Calculated properties

When BaPdH(011) surface (P21/c) is calculated with r2SCAN meta-GGA, the specific surface energy is 0.57 J m⁻².
When Ce2N2Te(001) surface (C2/m) is calculated with r²SCAN+rVV10, the specific surface energy is 0.64 J m⁻².
When B2 TaMo(111) surface is calculated with r²SCAN+rVV10, the specific surface energy is 3.64 J m⁻².
We ran r2SCAN meta-GGA on the (211) surface of Nb5SiSb2 (I4/mcm) and found that its specific surface energy is 1.72 J m⁻².
When CuZnS2(101) surface (P-4m2) is calculated with r2SCAN meta-GGA, the specific surface energy is 0.58 J m⁻².
We ran r2SCAN meta-GGA on the (211) surface of A15 Mo3Al (Pm-3n) and found that its specific surface energy is 3.08 J m⁻².
We ran r2SCAN meta-GGA on CaRh2B2(100) surface (Fddd) and found that its specific surface energy is 1.79 J m⁻².
When the (10-2) surface of BiSCl (P21/m) is calculated with r²SCAN+rVV10, the specific surface energy is 0.25 J m⁻².